{"compound": "amorphous InGaZnO4 surface at a coverage of 6.9 OH per nm²", "system": "F atom (bonded to Mo; accepting an H bond from O; one of 4 alike) of intact adsorbed MoF6, θ = 0.86 nm⁻²", "method": "PBEsol ΔSCF on r²SCAN+rVV10 geometries", "remark": "not checked against measurements; one small patch, and a learned potential made the glass; the surface is metastable, as it has a lower form; at best metastable, as a reacted form is lower; a bond of the surface opens", "F 1s binding energy minus that of F bonded to Mo in gaseous MoF6 [eV]": -3.63}
{"compound": "reaction Ni(tmeda)(C2H5)Cl* → Ni(tmeda)(C2H4)Cl* + H* on Al/Ni-terminated NiAl(110)", "system": "tmeda: tetramethylethylenediamine", "method": "harmonic transition-state theory on RPBE//rev-vdW-DF2", "remark": "a bond is so stretched that an adsorbate may be little more than its pieces", "log10 kb (s⁻¹ per site, unit coverages) at 300 °C": -1.0}
{"compound": "Ge(NMe2)4 adsorbed on bare Cu(111)", "system": "coverage 1.14 per nm², intact", "method": "rev-vdW-DF2", "remark": "the same calculation in r2SCAN+rVV10 missed its lab check", "adsorption energy E_ads (negative = exothermic) [eV]": -0.84}
{"compound": "clean Si(001)-2×1", "system": "band of the antisymmetric Si-H stretch of SiH2 bonded to Si (mixed with the Si-H stretch of SiH2 bonded to Ge and Si; one mode per cell) at the reacting site after the step Si2H6(g) → Si2H5* + H* (at the two atoms of one dimer (bare Si and bare Ge)), 2.4 nm² cell", "method": "rev-vdW-DF2", "remark": "not checked against measurements; the product may have lower forms", "infrared intensity per cell for polarization perpendicular to the surface [km/mol]": 42}
{"compound": "aqueous Si-O scission with OH⁻ as the etching species (Si(OH)2F-OSiH3 cluster for SiO2)", "system": "explicit solvation by 3 further H2O, 1 mol dm⁻³ etchant, by an associative mechanism", "method": "LC-ωPBE-D3(BJ)/SMD//B3LYP-D4", "remark": "this method missed its lab check", "Gibbs free energy of association of the separated reactants into the reactant complex at 25 °C [kJ mol⁻¹]": -22.3, "Gibbs energy change at 25 °C on going from the separated reactants to transition state 1 (Si-O formation accompanied by 2 H transfers) [kJ mol⁻¹]": 32.9, "G(adduct intermediate) − G(separated reactants) at 25 °C [kJ mol⁻¹]": -24.2, "Gibbs energy at 25 °C of the second transition state, where the silicon–oxygen bond breaks, referenced to infinitely separated reactants [kJ mol⁻¹]": 12.6, "relative Gibbs energy of the post-reaction complex (25 °C, separated reactants as zero) [kJ mol⁻¹]": -18.7}
{"compound": "gas-phase ion-pair formation e⁻ + Ru(allyl)I(CO)3 → Ru(allyl)(CO)3⁺ + I⁻ + e⁻", "method": "ωB97M-V//ωB97X-D3(BJ)", "remark": "not checked against measurements", "thermodynamic threshold (T = 0 K) [eV]": 6.11}
{"compound": "ruthenium metal (Ru)", "space_group": "P63/mmc", "system": "foreign Sn atom on the (0001) crystal face, unreconstructed vicinal (01-19) surface, alternating A and B steps, mean terrace width 10.5 Å, Sn substituting for a surface Ru atom at the foot of the close-packed B step (triangular microfacet), one Sn per 8.1 Å of step length", "method": "DFT (PBEsol)", "remark": "converged only to about 0.04 eV", "ΔΦ relative to the clean surface [eV]": -0.01}
{"compound": "wurtzite ZnO", "space_group": "P63mc", "system": "In on Zn's site next to N on O's site, charge 0", "method": "r2SCAN meta-GGA", "remark": "such values missed their lab check", "initial-state O 1s core-level shift (CLS) in binding energy vs. pristine bulk, mean over 3 atoms 2.6 Å from the defect centre [eV]": 0.31, "initial-state O 1s core-level shift (CLS) in binding energy vs. pristine bulk, mean over 4 atoms 3.4 Å from the defect centre [eV]": -0.07, "initial-state O 1s core-level shift (CLS) in binding energy vs. pristine bulk, mean over 3 atoms 4.0 Å from the defect centre [eV]": -0.14, "initial-state shift in O 1s core-electron binding energy (ΔCEBE) from its perfect-crystal value, for a single atom 4.3 Å from the defect center [eV]": 0.16}
{"compound": "C at the Σ3 (112)[1-10] twin (coherent, symmetric tilt) in bcc Mo", "system": "interstitial, 1.37 solute atoms/nm²", "method": "PBEsol + Landauer transport", "remark": "the same calculation in r2SCAN missed its lab check on pure metals' clean boundaries", "segregation-induced change in GB specific resistance [fΩ m²]": 0.029, "resistance–area product (RA) [fΩ m²]": 0.671, "mean electron reflectivity [%]": 45.4, "Landauer conductance per unit area [×10¹⁵ S/m²]": 0.6772}
{"compound": "RuAl(110) (clean surface)", "system": "surface Ru atom (bonded to 6 Al and 4 Ru, and to C of the adsorbate; 0.1 Å above the adsorbate-free surface's top heavy atom; one of 2 alike) beside reacted InMe3 (split into CH3In (on Al and Ru) and 2 × CH3 (on Al and Ru)), θ = 1.00 nm⁻²", "method": "r²SCAN on r²SCAN+rVV10 geometries", "remark": "other products may be lower", "initial-state Bader charge of Ru (no core hole) [e]": -1.55, "Ru Bader charge (core-hole state, incl. hole charge) [e]": -1.41, "full span of initial-state Ru 3d5/2 XPS shifts within the set of like atoms (highest − lowest) [eV]": 0.13}
{"compound": "amorphous In-Ga-Zn oxide (In:Ga:Zn = 1:1:2)", "system": "Ga atom (bonded to 4 O; 3.82 Å from the defect) at interstitial H (charge +1; as a hydroxyl; nearest metals Zn at 2.6 Å, In at 2.6 Å, In at 2.8 Å, Zn at 2.8 Å and Ga at 3.0 Å)", "method": "r2SCAN meta-GGA", "remark": "such values missed their lab check; a learned potential made the glass; the sign means little, as η is near 1", "C_Q(⁷¹Ga) [MHz]": -15.2, "η (EFG)": 0.90}
{"compound": "pentatitanium trisilicide (Ti5Si3)", "space_group": "P63/mcm", "system": "hop of a host Ti atom into an adjacent Ti vacancy, Ti(6g) → equivalent site, jump length 3.22 Å, fractional displacement (-0.25, 0.25, 0)", "method": "r²SCAN + a wind-force scattering model", "remark": "this method missed its lab check; may be far off, as the crystal has few carriers; rough, as the atom's moment jumps along the path; not relaxed in its magnetic state; its sign is often wrong in transition metals", "electron-wind coefficient K = Z*_wind ρ for current along the jump (negative for a push along the electron flow) [μΩ cm]": 628}
{"compound": "isolated germanium adatom on an unsupported 2H-MoS2 monolayer", "method": "rev-vdW-DF2", "remark": "not checked against measurements", "formation energy when neutral (from diamond-structure Ge) [eV]": 2.48}
{"compound": "wurtzite AlN alloyed with Gd at 8.33% of the cation sites", "system": "(0001) layer, +2% biaxial strain, one quasi-random Al44Gd4N48 structure, lowest polarization-inversion path found with no constraint on the path, 48 formula units", "method": "r2SCAN meta-GGA", "remark": "not checked against measurements", "barrier height for polarization switching [meV per formula unit]": 64.5}
{"compound": "a-Al2O3 with a surface OH coverage of 7.2 per nm²", "system": "reaction [C6H6N]* + MoO2Br2 → Br* + [C6H6N]MoO2Br at a full inhibitor layer of aniline (bound by aniline + OH* → C6H6N* + H2O; 4.5 per nm²), simulation cell cross-section 1.11 nm²", "method": "HSE06-D3(BJ)//r²SCAN+rVV10", "remark": "not checked against measurements; one patch of a glass that a learned potential made; the slab has a lower form", "reaction energy between isolated reactants and isolated products [eV]": 0.32}
{"compound": "wurtzite gallium(III) nitride", "space_group": "P63mc", "system": "In substitutional on Ga, neutral charge state", "method": "PBEsol (partly with r²SCAN force constants) + T-matrix", "remark": "not checked against measurements", "resonant frequency of phonon–defect scattering [THz]": 3.5}
{"compound": "amorphous In-Ga-Zn oxide (In:Ga:Zn = 3:1:2)", "system": "O atom (neighbours Ga at 1.86 Å (which has 5 O), Zn at 1.96 Å (4 O), In at 2.08 Å (6 O); 2.16 Å from the defect) at an O vacancy (charge +2; the missing O was bonded to 2 In and 1 Ga; nearest metals In at 2.2 Å, In at 2.5 Å, Ga at 3.0 Å, Ga at 3.1 Å and In at 3.3 Å)", "method": "LAK with a full core hole on r²SCAN geometries", "remark": "such values missed their lab check; a learned potential made the glass; includes a lasting rearrangement of the glass", "defect-induced shift of the same atom's O K-edge onset [eV]": -0.56, "shift in the center of gravity of the O K-edge absorption relative to the same atom without the defect [eV]": 0.12}
{"compound": "cassiterite (stannic oxide)", "system": "Pb substitutional on Sn", "method": "HSE06 hybrid DFT", "shortest Pb–O separation, defect charge 0 [angstrom]": 2.12, "Pb off-site displacement, q = 0 [angstrom]": 0.00}
{"compound": "the gas-phase dissociative electron attachment e⁻ + FeCpH(CO)2 → FeCp(CO)2⁻ + H", "method": "r²SCAN-D4//ωB97X-D3(BJ)", "remark": "not checked against measurements; the double hybrid and the other functionals disagree", "thermodynamic threshold (T = 0 K) [eV]": 1.29}
{"compound": "rock salt AlN with Mg on 33.3% of the cation sites and V on 16.7% of the cation sites", "system": "stress-free, one quasi-random Al24Mg16V8N48 cell", "method": "r²SCAN+rVV10", "mean Al charge state from Bader partitioning, positive for electron loss [e]": 2.53, "mean V charge state from Bader partitioning, positive for electron loss [e]": 2.01, "mean Mg charge state from Bader partitioning, positive for electron loss [e]": 1.71, "mean N charge state from Bader partitioning, positive for electron loss [e]": -2.17}
{"compound": "amorphous In-Ga-Zn oxide (In:Ga:Zn = 3:2:1)", "system": "Ga atom (bonded to 4 O; 3.25 Å from the defect) at an O vacancy holding one H (charge -1; as H on metal; the missing O was bonded to 2 In and 1 Zn; nearest metals In at 2.0 Å, Zn at 2.3 Å, In at 2.5 Å, Ga at 2.8 Å and Ga at 3.4 Å)", "method": "r2SCAN meta-GGA", "remark": "such values missed their lab check; a learned potential made the glass; it may ionize in a larger cell; metals trap two of the electrons, and in HSE06 such forms are almost never as stable as charge +1", "C_Q(⁷¹Ga) [MHz]": -10.9, "η (EFG)": 0.80}
{"compound": "methylated a-SiO2 (SiOCH model) with 2.8 Si-CH3 and 1.4 OH per nm²", "system": "reaction O-H* + CoCp(CO)2 → O-Co(CO)2* + CpH (CoCp(CO)2 = dicarbonyl(cyclopentadienyl)cobalt) at a full inhibitor layer of bis(dimethylamino)dimethylsilane (bound by SiMe2(NMe2)2 + H* → SiC4H12N* + C2H7N; 0.7 per nm²), surface cell area 1.45 nm², p = 10 Pa", "method": "transition-state theory on rev-vdW-DF2//r²SCAN+rVV10", "remark": "not checked against measurements; one patch of a glass that a learned potential made; the slab may have a lower form; with estimated vibrations", "log10(net TOF / s⁻¹) at 150 °C, without competing reactions": -20.1, "log10(net TOF / s⁻¹) at 250 °C, without competing reactions": -15.7, "log10(net TOF / s⁻¹) at 350 °C, without competing reactions": -13.0}
{"compound": "substitutional Ge on the Ga site plus added H near the a-SiO2/a-InGaZnO4 heterointerface (interface model 2)", "system": "4.1 Å into the a-InGaZnO4 from interface 1", "method": "HSE06 hybrid DFT", "remark": "one site in one model; shallow levels aren't counted", "stable charge state across the a-InGaZnO4 band gap [e]": 2}
{"compound": "an O vacancy near the interface of amorphous Al2O3 on amorphous InGa3Zn2O8", "system": "0.7 Å into the amorphous Al2O3 from interface 1, total charge 0, reaction: the O vacancy + H2 → 2 H on its cations", "method": "HISS", "remark": "one path at one site in one model; not checked against measurements", "apparent reaction barrier measured from the isolated neutral site and gaseous H2 [eV]": 1.40, "energy of the final state with respect to the neutral site plus free H2 [eV]": -0.97}
{"compound": "reaction NO2(g) → NO(g) + O(g)", "method": "ωB97M-V//ωB97X-D3(BJ)", "remark": "not checked against measurements", "bond dissociation energy D_0 [eV]": 3.10}
{"compound": "hydroxylated monoclinic ZrO2(-111), with 4.5 bridging OH per nm²", "system": "reaction [C4H8O]H* + Ru(EtCp)2 → [C4H8O]Ru(EtCp)* + EtCpH (Ru(EtCp)2 = bis(ethylcyclopentadienyl)ruthenium) at a full inhibitor layer of butanal (bound by butanal + H* → C4H9O*; 3.0 per nm²), less one molecule per cell,, 1.33 nm² cell", "method": "r²SCAN+rVV10", "remark": "an unconfirmed saddle", "reacting H···C separation at the transition state [angstrom]": 1.30, "reacting Ru···O separation at the transition state [angstrom]": 2.23, "reacting O···H separation at the transition state [angstrom]": 1.34, "d(Ru–C)_TS, shortest of 5 reacting pairs [angstrom]": 2.15, "longest of the 5 reacting Ru–C distances at the transition state [angstrom]": 2.98}
{"compound": "polar orthorhombic (Pca21) Hf0.5Zr0.5O2", "system": "(111) film with εxx = εyy = -2% in the film plane, one quasirandom Hf16Zr16O64 supercell, monodomain, index 1 for the long axis, index 3 for the polarization direction relative to fluorite", "method": "r²SCAN+rVV10", "remark": "not checked against measurements", "piezoelectric strain coefficient d33,f of a clamped thin film, normal to the film plane [pm/V]": -3.10}
{"compound": "elementary step CHNH2* + * → CHNH* + H* on Al3Ti(110) with Al termination", "method": "harmonic transition-state theory on r²SCAN+rVV10//rev-vdW-DF2", "remark": "the same calculation in rev-vdW-DF2 missed its lab check on barriers", "log10 of the rate constant of the forward reaction in s⁻¹ at 200 °C": 3.7, "log10 of the rate constant of the forward reaction in s⁻¹ at 300 °C": 5.3, "log10 of the rate constant of the forward reaction in s⁻¹ at 400 °C": 6.4, "log10 kb (s⁻¹ per site, unit coverages) at 300 °C": 2.4}
{"compound": "unsupported 8-cation-layer (110) slab cleaved from ferroelectric o-HfO2 (Pca21)", "system": "c-axis polarization, NH-for-O substitution on both sides of the slab (3 per side, cell area 36 Å²)", "method": "r²SCAN+rVV10", "remark": "not checked against measurements; sensitive to the arrangement of H; the k-mesh can miss a band edge", "E_vac − E_VBM averaged over both surfaces [eV]": 5.31, "mean of the top- and bottom-surface EAs [eV]": 1.58, "calculated Eg (counting any surface states) [eV]": 3.7}
{"compound": "bixbyite indium sesquioxide", "system": "Cu at an interstitial site", "method": "r2SCAN meta-GGA", "copper Bader net charge at a total defect charge of +3 [e]": 1.21, "copper Bader net charge at a total defect charge of +2 [e]": 1.03, "copper Bader net charge at a total defect charge of +1 [e]": 0.61}
{"compound": "the reaction Ti(N(CH3)2)* → Ti(CH3NCH2)* + H* on N/Ti-terminated TiN(100)", "method": "harmonic transition-state theory on RPBE//rev-vdW-DF2", "remark": "the barrier may be too low, as DFT didn't follow the whole path", "log10 of the rate constant of the forward reaction in s⁻¹ at 200 °C": 7.7, "log10 of the rate constant of the forward reaction in s⁻¹ at 300 °C": 8.6, "log10 of the rate constant of the forward reaction in s⁻¹ at 400 °C": 9.3}
{"compound": "atomic N adsorbed on hydroxylated anatase TiO2(001), with 4.7 terminal OH per nm²", "system": "coverage 0.78 per nm², reacted: NH (with H from the surface, on O and Ti)", "method": "rev-vdW-DF2//r²SCAN+rVV10", "remark": "not checked against measurements; the real surface's reconstruction is left out; other products may be lower", "reaction energy for chemisorption from the gas, with reaction at the surface (negative = exothermic) [eV]": -2.33}